formula & space group & system & functional & remark & result \\
\hline
RbBe$_4$As$_3$ & #123 & neutral rubidium vacancy, pure-element reservoirs, 32-atom supercell & LDA & doubtful: it includes the strain energy of another functional's geometry & formation enthalpy 2.15 eV \\
copper germanium sulfide(010) slab & #44 & t$_{film}$ = 22.1 Å & PBEsol & - & surface energy 0.39 J m⁻² \\
Si$_3$C & #146 & neutral silicon antisite on the carbon site (site 3 of 3), 48-atom simulation cell & r2SCAN & doubtful: the result may have an error that comes from the set-up or the analysis & avg. 1NN radial relaxation around the defect (+ outward, − inward) 0.272 Å \\
Sc$_2$Rh$_3$Ga(10$\bar{1}$0) slab & #164 & t$_{film}$ = 7.6 Å & r2SCAN & - & work function Φ 3.76 eV \\
Co$_2$PtNi$_2$Al$_3$ & #65 & neutral nickel vacancy, pure-element reservoirs, 32-atom supercell & PET-OMat-S (machine-learned potential) & - & formation enthalpy 0.73 eV \\
NbGeTe$_4$ & - & neutral tellurium vacancy (next to 2 Nb and 3 Te) in a sheet, 36-atom simulation cell & r2SCAN & doubtful: the cells may differ in a second way, such as a distortion that only some of them made, so their differences needn't come from the stated change & DOS within ~0.4 eV of E$_F$ 0.392 states/eV per atom \\
marcasite-type ruthenium dinitride & - & tungsten substitutional on ruthenium, 1 out of 8 & optPBE-vdW & - & energy of substitution -0.53 eV \\
BeZnGe$_2$As$_4$(100) slab & #82 & t$_{film}$ = 11.0 Å & HSE06 & - & calculated bandgap energy 1.30 eV \\
CaRhSn$_2$ & - & film, in (001) orientation,, thickness ≈ 15 Å, Pb substituted for the outermost Sn & PBEsol & - & average nearest-neighbor distance 2.765 Å; geometric thickness (center to center of the outermost atoms) 14.29 Å; minimum distance d$_{min}$ from a substitution site to any atom in the rest of the slab 2.727 Å \\
Ni$_8$N & #225 & - & HSE06 & - & max. atomic spin moment m$_s$ 0.794 Bohr magnetons \\
MgW$_2$O$_6$ & #31 & sulfur substitutional on oxygen (site 1 of 4), 1 out of 24 & N12 & doubtful: it includes the strain energy of another functional's geometry & energy of substitution 3.57 eV \\
Hf$_2$ZrS$_3$Se$_3$ & #8 & - & BEEF-vdW & doubtful: it includes the strain energy of another functional's geometry & formation enthalpy -1.48 eV atom⁻¹ \\
ordered Sn$_{2.5}$Si$_{0.5}$N$_4$ & #6 & - & r2SCAN & - & atomic volume 15.3 Å^3/atom \\
SrMgZnGa$_2$ & #119 & - & LDA & - & DOS within ~0.4 eV of E$_F$ 0.416 states/eV per atom \\
Co3Cu2 & R-3m & (10-11) surface, 6.4 Å film & r2SCAN & - & DOS within ~0.2 eV of E$_F$ 0.637 states/eV per atom; spin polarization near the Fermi level -54.06 %; max. atomic spin moment m$_s$ 2.044 Bohr magnetons \\
HgZnS2 & Pm & neutral S vacancy (site 2 of 6), 24-atom cell & HSE06 & - & calculated maximum bandgap in the neighbourhood of the Fermi energy 1.316 eV; calculated energy gap between occupied and unoccupied states 1.316 eV \\
K$_2$NaUCl$_6$ & #225 & - & r2SCAN & - & atomic volume 31.4 Å^3/atom \\
SrAgAuSnSe$_4$ & #5 & - & HSE06 & - & lattice parameter a 10.40 Å; cell parameter along the b axis 7.969 Å; c-axis length 7.024 Å; mass density 5.984 g/cc; average nearest-neighbor distance 2.580 Å; mean separation ⟨d⟩ between strontium and its 8 closest neighbors 3.452 Å \\
Ta7NbN4 & P3m1 & neutral Ta vacancy (site 6 of 7), 48-atom cell, from the pure elements & PET-OMat-S (machine-learned potential) & - & formation enthalpy 1.86 eV \\
Nb$_4$GeC$_2$Sb(11$\bar{2}$0) slab & #187 & t$_{film}$ = 6.5 Å & r2SCAN+SOC & doubtful & DOS within ~0.2 eV of E$_F$ 0.518 states/eV per atom \\
KTlS(100) slab & #11 & t$_{film}$ = 5.6 Å & vdW-DF3-opt1 & - & calculated direct band gap 1.558 eV \\
Ca3GeS4 & Pmm2 & Te substituting for S (next to 2 Ca and 4 Ge), 1 in 16 & MS2 & doubtful: it includes the strain energy of another functional's geometry & energy of substitution 0.86 eV \\
ordered In$_{0.5}$Al$_{0.5}$P$_{0.5}$As$_{0.5}$(010) slab & #8 & t$_{film}$ = 10.2 Å & HSE06 & - & E$_{vac}$ − E$_{VBM}$ 5.72 eV \\
FePd$_2$Cu(100) slab & #139 & t$_{film}$ = 9.7 Å & TASK & - & magnetization M 1.02 Bohr magnetons per atom \\
Sc$_3$Ru$_2$Ir & - & film, in (10$\bar{1}$0) orientation,, thickness ≈ 8 Å, indexed as {211} in the underlying cubic cell & MS-PBEl & - & work function Φ 3.59 eV \\
La2Cu3AuAs4 & C222 & Sb substituting for As (site 3 of 3), 1 in 12 & PET-MAD-S 1.6 (machine-learned potential) & - & energy of substitution 0.25 eV \\
ScPd14Zn & P4/mmm & Au substituting for Pd (site 2 of 5), 3.57% Au & r2SCAN & - & lattice parameter a 5.554 Å; c-axis length 7.834 Å; average of the 12 shortest interatomic distances from the doping site 2.798 Å; relative change in volume per atom 0.632 % \\
TaNbCrRu(110) slab & #99 & t$_{film}$ = 10.9 Å & r2SCAN & doubtful: the cells may be in different spin or electronic states, so their differences needn't come from the stated change & surface energy 2.96 J m⁻² \\
Zr$_3$S$_3$Se$_2$Te & #156 & - & r2SCAN+D3(BJ) & - & formation enthalpy -1.63 eV atom⁻¹ \\
galena (PbS) & Fm-3m & Se substituting for S, 12.5% Se & HSE06 & - & lattice parameter a 5.995 Å; average of the 6 shortest interatomic distances from the doping site 3.034 Å \\
orthorhombic LaYZn4Ga4 & Cmmm, orthorhombic & - & PET-OMat-S (machine-learned potential) & - & polycrystalline shear wave velocity 2.282 km/s; Debye temperature from elastic constants 282.4 K \\
SrCa5O6 & C2/m & Na substituting for Ca (site 1 of 3), 1 in 15 & r2SCAN & - & energy of substitution 4.81 eV \\